crystal; system; functional; remark; Bader charge of Mo (ground state) [e]; Bader charge of Mo (with the core hole, counting its charge) [e]
pristine Mo(110); "surface Mo atom (bonded to 10 Mo, and to Cl and Hf of the adsorbate; 0.1 Å below the adsorbate-free surface's top heavy atom) beside reacted HfCp2Cl2 (split into C10H9ClHf (on Mo), H (on Mo) and Cl (on Mo)), adsorbed at a surface density of 0.89 × 10¹⁴ per cm²"; r²SCAN on r²SCAN+rVV10 geometries; other products may be lower; -0.08; -0.52